According to hybrid DFT (HSE06), aluminum interstitial migration in 3C-SiC (path: the lowest for long-range travel, charge +3) (remark: not checked against measurements) has a lowest principal value of the migration dipole tensor, P_saddle − ⟨P_ground⟩ with the ground state averaged over its orientations (positive when it dilates the lattice) of -7.2 eV, an intermediate principal value of the saddle-point elastic dipole tensor relative to the orientation-averaged ground state (positive = expansive) of 6.9 eV and a largest principal value of the saddle-point elastic dipole tensor relative to the orientationally averaged ground-state dipole tensor (positive for lattice expansion) of 6.9 eV.

At the hybrid DFT (HSE06) level, fluorine interstitial migration in α-GaN (path: the lowest for long-range travel along one line, charge -1) (remark: a rival form or path lies close; not checked against measurements) shows a lowest principal value of the migration dipole tensor, P_saddle − ⟨P_ground⟩ with the ground state averaged over its orientations (positive when it dilates the lattice) of -9.7 eV, an intermediate principal value of the saddle-point elastic dipole tensor relative to the orientation-averaged ground state (positive = expansive) of 9.2 eV and a largest principal value of the saddle-point elastic dipole tensor relative to the orientationally averaged ground-state dipole tensor (positive for lattice expansion) of 9.2 eV.

According to DFT (r2SCAN), the sulfur–vacancy pair moving on the oxygen sublattice in monoclinic HfO2 (path: the lowest for long-range travel within one plane, charge 0) (remark: a rival form or path lies close; not checked against measurements) has a lowest principal value of the migration dipole tensor, P_saddle − ⟨P_ground⟩ with the ground state averaged over its orientations (positive when it dilates the lattice) of 1.7 eV, an intermediate principal value of the saddle-point elastic dipole tensor relative to the orientation-averaged ground state (positive = expansive) of 2.8 eV and a largest principal value of the saddle-point elastic dipole tensor relative to the orientationally averaged ground-state dipole tensor (positive for lattice expansion) of 11.1 eV.

According to DFT (r2SCAN), chromium interstitial migration in wurtzite AlN (P63mc) (path: the lowest for long-range travel within one plane, charge +3) (remark: a rival form or path lies close; the supercell may bias an open shell's anisotropy; not checked against measurements) has a lowest principal value of the migration dipole tensor, P_saddle − ⟨P_ground⟩ with the ground state averaged over its orientations (positive when it dilates the lattice) of -3.1 eV, an intermediate principal value of the saddle-point elastic dipole tensor relative to the orientation-averaged ground state (positive = expansive) of 7.6 eV and a largest principal value of the saddle-point elastic dipole tensor relative to the orientationally averaged ground-state dipole tensor (positive for lattice expansion) of 10.5 eV.